* GaAlPSb in P3m1: CHGNet 0.3.0 (machine-learned potential) volume 24.5 Å³/atom